Computed values

Formula & Symmetry & Case & Method & Remark & Calculated bandgap energy [eV] \\
\hline
LaFeO3 & Imma & - & PBEsol+DMFT & - & 2.52 \\
Lu₃TlC & Pm3̄m, cubic & - & DFT (LDA) & - & 0.00 \\
Nb₄MoIr₃ & I4/mmm, tetragonal & - & DFT-HSE06 & - & 0.00 \\
NbPt₃ & I4/mmm, tetragonal & - & SOGGA & - & 0.00 \\
ScOI & C2/m, monoclinic & -2% isotropic strain within the (100) plane & HSE06+D3 & - & 3.04 \\
Ta7Mo & I4/mmm & - & DFT (LDA) & - & 0.00 \\
MnPd & P4/mmm, tetragonal & external pressure of 3 GPa & rVV10 & not the ground state & 0.00 \\
CsK₄LiBi₂ & P3m1, trigonal & - & DFT-HSE06 & - & 0.37 \\
SrLi2O2 & I41/amd & - & GW (G₀W₀@PBEsol) & - & 4.71 \\
Rb4AuI2Cl & P-1 & - & DD-r2SCANH & - & 5.03 \\
CrFe₂Ni₉ & P4/mmm, tetragonal & - & DFT (LDA) & - & 0.00 \\
ZnPd3 & P63/mmc & on the lattice of MnPd3 & DFT-r2SCAN & - & 0.00 \\